Calculated properties

LDA on r2SCAN+rVV10 geometries predicts that an unsupported (111) nanosheet comprising 6 cationic layers of m-ZrO$_2$ (P21/c) (bare, 1 Ge replacing Zr per 49 Å² cell, dopants in the outermost cation layer of the film) (remark: the same calculation in r2SCAN+rVV10 missed its lab check; includes a lasting rearrangement of the host) has a segregation energy from the film's middle (negative if favorable) of -0.802 eV per Ge.
HSE06 ΔSCF gives a Si atom (bonded to 3 O at 1.60 to 1.62 Å and 1 Br at 2.20 Å; bonded to the added Br; 3.2 Å into the amorphous SiO2 from the interface) at a Si dangling bond (backed by three O) with added Br (charge 0; 2.9 Å into the amorphous SiO2 from the interface) in a stack of Si(001) with an overlayer of SiO$_2$ (remark: atoms' shifts narrowly missed their lab check; one small model of the interface; the frozen core made Si's shifts 12% too large in test molecules; includes this model's interface dipole) a core-level Si 2p binding-energy shift (relative to the mean line inside the Si without the defect) of 4.07 eV.
DFT-PBEsol gives non-polar orthorhombic Hf$_{0.75}$Zr$_{0.25}$O$_2$ (space group Pbcn) doped with 3.12 cat.% Si (no applied stress, one SQS realization with cell contents Hf$_{23}$Zr$_8$SiO$_{64}$) (remark: not checked against measurements) a shortest edge of the pseudocubic cell of 4.909 Å, a middle edge of the pseudocubic cell of 5.171 Å and a longest edge of the pseudocubic cell of 5.668 Å.
HSE06+D3(BJ) gives interstitial H near the interface of amorphous Al2O3 on SnO(001) (0.0 Å into the SnO from interface 1, bonded to 1 O at charge +1, bonded to 1 Sn at charge -1) (remark: one site in one model) a net spin moment (charge state +1) of 0.00 μB, a length of the H atom's shortest bond, to O (charge state +1) of 0.978 Å and an intrinsic atomic orbital (IAO) charge of the H atom (charge state +1) of 0.40 e.
r2SCAN molecular dynamics predicts that the recoil ejection of F from the surface of fluorinated bixbyite-phase In$_2$O$_3$ (111) surface with 3.4 bridging F per nm² (single trajectory, 9.617 eV given to the F on top of the slab (2 F-In bonds to the surface), directed 50° off the outward normal along a random unobstructed azimuth, 1.78 nm² lateral cell, 0 K) has a kinetic energy of the F along the normal (at 8.27 fs) of 3.58 eV, a kinetic energy of the F along the normal (at 16.97 fs) of 2.64 eV, a kinetic energy of the F along the normal (at 28.74 fs) of 1.57 eV, a kinetic energy of the F along the normal (at 41.97 fs) of 1.07 eV and a kinetic energy of the F along the normal (at 58.73 fs) of 0.84 eV.
r2SCAN with HSE06 band edges gives Ag on Zn's site in MgZnO2 [Pmc21] (an ordered alloy, with the pure elements as reservoirs) (remark: not checked against measurements) a formation energy with Fermi level in mid gap of 4.33 eV and a most stable charge with Fermi level in mid gap of 0.00 e.
optB88-vdW on rev-vdW-DF2 geometries gives an ordered monolayer of the phosphonic acid C11H26NO3P (R-PO(OH)2 → RPO3H* + ½ H2, R = 11-aminoundecyl) on clean Au(111) (grafting density 3.92 molecules/nm², 2 per simulation cell) (remark: this kind of calculation missed its lab check; such changes were mostly too negative; noisy by about 0.05 eV; without the herringbone reconstruction) a change in work function on coating of -1.75 eV.
LAK ΔSCF on r2SCAN geometries predicts that a Ga atom (neighbours O at 1.88, 1.94, 1.98 and 2.04 Å; H at 1.67 Å; nearest metal In at 3.17 Å; 1.67 Å from the defect) at an O vacancy holding one H (charge -1; as H on metal; the missing O was bonded to 3 In and 1 Ga; nearest metals In at 1.9 Å, Ga at 2.1 Å, In at 2.1 Å, In at 2.6 Å and In at 3.3 Å) in amorphous In-Ga-O with In:Ga = 2:1 (remark: not checked against measurements; a learned potential made the glass; the structure isn't a minimum in HSE06; it may ionize in a larger cell; metals trap two of the electrons, and in HSE06 such forms are almost never as stable as charge +1; without the cell's charged background, about 0.2 eV higher per unit of positive charge) has a core-level Ga 2p binding-energy shift (relative to its element's mean in the defect-free film) of -0.02 eV.
DFT-r2SCAN predicts that nitrogen trapped by the tantalum vacancy in AlCTa$_2$ [No. 194] (N adjacent to 3 Al and 1 Ta) has a shortest N-Al distance of 1.85 Å, a shortest N-Ta distance of 2.06 Å, a distance of N from the nearest ideal Al site (an occupied one) of 1.78 Å and a distance of N from the nearest vacated Ta site of 2.3 Å.
rev-vdW-DF2 gives HCHO adsorbed on Mo(110) with an Br precoverage of 6.2 nm⁻² (periodic surface cell of 1.12 square nanometres) (remark: this method missed its lab check on clean surfaces) an adsorption energy (negative if bound) of -1.75 eV and a change in adsorption energy from the clean surface (positive if weaker) of 0.65 eV.
RPBE//rev-vdW-DF2 predicts that Si$_2$H$_6$(ads) → SiH$_3$SiH$_2$(ads) + H(ads) on NbSi$_2$(10-12) (Si termination, Si precoverage 13.7 nm⁻²) (periodic surface cell of 1.53 square nanometres) (remark: the layer has a lower arrangement that the search missed; the reactant is unbound in this method, so this means little) has an activation barrier from the adsorbed reactant of 0.75 eV.
optB88-vdW on rev-vdW-DF2 geometries predicts that an ordered monolayer of the phosphonic acid C11H25O4P (R-PO(OH)2 → RPO3H* + ½ H2, R = 11-hydroxyundecyl) on adsorbate-free TiN(100) (grafting density 3.2 molecules/nm², 2 per simulation cell) (remark: this kind of calculation missed its lab check; such changes were mostly too negative; noisy by about 0.05 eV) has a change in work function on coating of 0.99 eV.
LAK on r2SCAN geometries gives an O atom (bonded to 3 Ga; 2.70 Å from the defect) at an O vacancy with one H 3.0 Å away (charge -1; as H on metal; the missing O was bonded to 3 Ga; the metals nearest to the vacant site are Ga at 1.4 Å, Ga at 1.7 Å, Ga at 2.2 Å, Ga at 3.5 Å and Ga at 3.5 Å) in amorphous In-Ga oxide (In:Ga = 1:5) (remark: such values missed their lab check; a learned potential made the glass; metals trap two of the electrons, and in HSE06 such forms are almost never as stable as charge +1; includes a lasting rearrangement of the glass) a quadrupole coupling C_Q of ¹⁷O of 5.31 MHz.
DFT-r2SCAN gives a Pt-on-Ta substitution in anosovite-type tritantalum pentanitride (8f Wyckoff site, 6 N neighbours, mean distance 2.09 Å) a distance from the Pt atom to its nearest neighbour, N (charge +3) of 2.04 Å, a displacement of the Pt atom from the lattice site (charge +3) of 0.13 Å, a distance from the Pt atom to its nearest neighbour, N (charge -1) of 2.06 Å, a displacement of the Pt atom from the lattice site (charge -1) of 0.10 Å, a distance from the Pt atom to its nearest neighbour, N (charge -3) of 2.01 Å and a displacement of the Pt atom from the lattice site (charge -3) of 0.74 Å.
HISS gives substitutional Sb neighboring substitutional Te in elemental silicon (total magnetic moment 1 μB for q = +2 and 0 μB for q = +1) (remark: it has rearranged away from the named sites; the pair isn't bound at some charges; one vibration describes it poorly; such barriers missed their lab check, and real ones can be far lower) a classical capture barrier from the configuration-coordinate curves (hole capture at charge +1) of 0.02 eV and a Marcus capture barrier (hole capture at charge +1) of 0.00 eV.
RPBE-D3//r2SCAN+rVV10 gives Mo(CO)6 adsorbed on the hydroxylated monoclinic HfO2 (001) surface (7.6 bridging OH/nm²) (coverage 0.95 × 10¹⁴ cm⁻², molecular state) (remark: not checked against measurements) an adsorption energy (negative if bound) of -0.63 eV.
HSE06 on r2SCAN geometries predicts that an O atom (bonded to 1 In and 3 Ga at 1.86 to 2.31 Å) in amorphous In-Ga-Zn oxide (In:Ga:Zn = 2:3:1) (defect-free, quenched sample 8) (remark: such values missed their lab check; a learned potential made the glass) has a quadrupole coupling C_Q of ¹⁷O of 3.49 MHz.
ωB97M-V on a saddle from the learned potential OrbMol-v2 gives the ligand-exchange pathway from MoH$_2$Cl$_2$ + SiH$_4$ to MoH$_3$Cl + SiH$_3$Cl in the gas phase (remark: not checked against measurements; DFT didn't confirm this saddle) a transition-state electronic energy relative to the separated reactants (triplet path) of 50.9 kJ/mol.
DFT-r2SCAN predicts that cleavage along the (100) plane of aluminium antimonide [No. 216] (for a stepped cleave in a cell measuring 6.18 by 6.18 Å) (remark: not checked against measurements; the clean faces are a reconstruction, which may need heat to form; may depend on the slab's thickness) has a relaxed work of separation (both faces together, for the lowest structure found in r2SCAN) of 1.76 J/m².
ωB97X-D3(BJ) predicts that gaseous SbCl2(OiPr)⁺ (doublet, cation of: dichloro(isopropoxo)antimony) (remark: the ion is at best metastable) has a Hirshfeld charge on the Sb atom of 0.70 e, a least positive Hirshfeld charge on one Cl atom of -0.07 e, a most positive Hirshfeld charge on one Cl atom of -0.06 e, a Hirshfeld charge on the isopropoxo ligand of 0.43 e, a Hirshfeld spin population on the Sb atom of 0.01 and a lowest Hirshfeld spin population on one Cl atom of 0.00.
DFT-r2SCAN gives diffusion of the pair of substitutional S and a vacancy on Si sites along the (114)[1-10] symmetric tilt grain boundary in C11b MoSi2 (remark: not checked against measurements) a segregation energy from the same defect in bulk MoSi2 (negative if bound) of -2.55 eV.
DFT (LDA) gives 6L WS$_2$ (AbA/BcB/CaC/AbA/CaC/BcB) (bottom-up stacking notation, uppercase anions) (remark: not checked against measurements) a lattice constant (fixed at the lone layer's) of 3.131 Å, an electrostatic potential step (vacuum above minus below) of -78.7 mV and an out-of-plane 2D polarization (positive upward) of -0.697 pC/m.
binary-encounter-Bethe (BEB) theory on G0W0 levels//ωB97X-D3(BJ) gives gaseous HfCl(NMe2)3 (name: chlorotris(dimethylamido)hafnium) (remark: not checked against measurements) a total electron-impact ionization cross section at 10 eV of 0.747 Å², a total electron-impact ionization cross section at 12 eV of 2.18 Å², a total electron-impact ionization cross section at 15 eV of 5.79 Å², a total electron-impact ionization cross section at 20 eV of 13.4 Å², a total electron-impact ionization cross section at 30 eV of 24.2 Å² and a total electron-impact ionization cross section at 50 eV of 32.7 Å².
harmonic transition-state theory on optB88-vdW//rev-vdW-DF2 gives the reaction Al(Me-amd)(C2H5)2* → Al(Me-amd)(C2H5)* + C2H5* on Al/Cu-terminated θ-CuAl2(101) (Me-amd: N,N'-dimethylacetamidinate) (remark: the same calculation in rev-vdW-DF2 missed its lab check on barriers) a log10 of the forward rate constant in s⁻¹ (200 °C) of 8.9, a log10 of the forward rate constant in s⁻¹ (300 °C) of 9.5, a log10 of the forward rate constant in s⁻¹ (400 °C) of 10.0, a log10 of the backward rate constant in s⁻¹ (300 °C, per site at unit coverages) of 6.9 and a log10 of the reaction probability per collision from the gas (300 °C) of 0.0.